## layered hexagonal (held flat) GaN with In on 50% of the cation sites, stress-free, one quasi-random Ga24In24N48 cell
r2SCAN+rVV10 results
volume per cation site: 25.83 Å³
c/a ratio: 1.375

## polar Pca2₁ orthorhombic HfO2, (111) film at 0% biaxial strain
r2SCAN+rVV10 results
volume per cation site: 33.10 Å³
mean polar displacement of the anions from their fluorite sites: 0.286 Å
mean in-plane stress (positive if tensile): 0.0 GPa